Simulation summary

vanadium copper antimonide V2Cu3Sb4 (P63/mmc) | DFT (r2SCAN) | volume: 19 Å^3/atom
scandium nickel iridium boride Sc2NiIr5B2 (P4/mbm), (110) face | DFT (r2SCAN) | F adsorption energy (r2SCAN): -2.88 eV